DFT-r2SCAN predicts that an O atom (bonded to 2 In and 2 Ga; 2.79 Å from the defect) at interstitial H (charge -1; as H on metal; nearest metals In at 1.8 Å, Ga at 1.9 Å, Ga at 2.5 Å, Ga at 2.8 Å and In at 3.8 Å) in InGaZnO4 (amorphous, quench rate = 3 K/ps) (remark: not checked against measurements; a learned potential made the glass; usually not the lowest form at this charge; includes a lasting rearrangement of the glass; without the cell's charged background, about 0.2 eV higher per unit of positive charge; with the core hole its sign may differ) has an initial-state ΔBE(O 1s) vs. the O mean in the defect-free film of 0.38 eV and a change in the atom's initial-state O 1s binding energy on introducing the defect of -0.11 eV.